[PBEsol] anatase iridium oxide: density = 10.34 g/cm3, Fermi-level density of states = 0.60 per eV per atom; vs expt.: IrO2 (tetragonal, P42/mnm): density 11.7 g/cm³ (298 K)
[r2SCAN] ScPtZn (Pnma, orthorhombic): density = 9.82 g/cm3, formation energy with respect to competing phases = 25 meV/atom, cohesive energy (E_coh) = 4.72 eV per atom, Fermi-level density of states = 0.44 per eV per atom
[r2SCAN] MgRuGe (I4mm, tetragonal): density = 7.22 g/cm3, formation energy with respect to competing phases = 44 meV/atom, cohesive energy (E_coh) = 4.29 eV per atom, Fermi-level density of states = 0.10 per eV per atom
[r2SCAN] FrAcHf2O6 (Pmn21, orthorhombic): density = 10.09 g/cm3, formation energy with respect to competing phases = 117 meV/atom
[r2SCAN] NaCa2N (P-3m1): density = 1.81 g/cm3, cohesive energy (E_coh) = 3.18 eV per atom, Fermi-level density of states = 0.314 per eV per atom
[r2SCAN] KLi2Cu3P2 (R-3m, rhombohedral): density = 3.62 g/cm3, formation energy with respect to competing phases = 36 meV/atom, cohesive energy (E_coh) = 3.25 eV per atom
[rev-vdW-DF2] SO2 (Aea2): density = 1.99 g/cm3, formation energy with respect to competing phases = -88 meV/atom; vs expt.: SO2 (phase not stated): density 1.9 g/cm³
[r2SCAN] SrRh6SiSb3 (P-6m2, hexagonal): density = 9.54 g/cm3, formation energy with respect to competing phases = -9 meV/atom, cohesive energy (E_coh) = 4.94 eV per atom, Fermi-level density of states = 0.36 per eV per atom
[r2SCAN] scheelite-type erbium orthovanadate: density = 6.80 g/cm3, formation energy with respect to competing phases = 23 meV/atom
[r2SCAN+rVV10] ThBN (Cmcm, orthorhombic): density = 10.63 g/cm3, cohesive energy (E_coh) = 7.22 eV per atom, Fermi-level density of states = 0.256 per eV per atom
[r2SCAN+rVV10] NaSnAs (P63mc): density = 4.33 g/cm3, formation energy with respect to competing phases = 40 meV/atom, cohesive energy (E_coh) = 2.93 eV per atom
[r2SCAN] LaRu3Ge2 (P6/mmm, hexagonal): density = 9.27 g/cm3, formation energy with respect to competing phases = 154 meV/atom, cohesive energy (E_coh) = 5.56 eV per atom, Fermi-level density of states = 0.62 per eV per atom
[r2SCAN] CaAl2Se4 (P4/nbm, tetragonal): density = 3.84 g/cm3, cohesive energy (E_coh) = 4.17 eV per atom
[r2SCAN+rVV10] Sr2NH (R-3m): density = 4.05 g/cm3, formation energy with respect to competing phases = -36 meV/atom, cohesive energy (E_coh) = 3.56 eV per atom
[r2SCAN] Li2MoRuAl4 (P4/mmm, tetragonal): density = 4.73 g/cm3, cohesive energy (E_coh) = 3.97 eV per atom, Fermi-level density of states = 0.463 per eV per atom
[r2SCAN] Sc2RuPt (Fm-3m): density = 9.52 g/cm3, formation energy with respect to competing phases = 15 meV/atom, Fermi-level density of states = 0.23 per eV per atom
[r2SCAN+rVV10] potassium metaborate (KBO2) (R-3c, rhombohedral): density = 2.47 g/cm3, formation energy with respect to competing phases = -44 meV/atom, cohesive energy (E_coh) = 5.73 eV per atom; vs expt.: density 2.3 g/cm³ (298 K)
[r2SCAN] potassium magnesium carbonate (K2Mg(CO3)2) (R-3m, rhombohedral): density = 2.80 g/cm3, formation energy with respect to competing phases = -12 meV/atom, cohesive energy (E_coh) = 5.30 eV per atom; vs expt.: density 2.671 g/cm³ (single crystal)
[r2SCAN+rVV10] P2TeO7 (P21): density = 3.73 g/cm3, formation energy with respect to competing phases = 11 meV/atom, cohesive energy (E_coh) = 4.89 eV per atom
[r2SCAN+rVV10] TlBiSCl2 (Pnma, orthorhombic): density = 6.11 g/cm3, formation energy with respect to competing phases = 0 meV/atom, cohesive energy (E_coh) = 3.11 eV per atom
[r2SCAN] K2NbO3(OH) (P21, monoclinic): density = 3.69 g/cm3, formation energy with respect to competing phases = -11 meV/atom, cohesive energy (E_coh) = 5.02 eV per atom
[r2SCAN] GeOsS (Pmn21, orthorhombic): density = 10.16 g/cm3, formation energy with respect to competing phases = -34 meV/atom, cohesive energy (E_coh) = 5.30 eV per atom
[r2SCAN] CsGaO2 (Fd-3m): density = 5.23 g/cm3
[r2SCAN] MnFeCoSi (F-43m): density = 7.63 g/cm3, formation energy with respect to competing phases = 71 meV/atom, cohesive energy (E_coh) = 4.63 eV per atom, Fermi-level density of states = 0.30 per eV per atom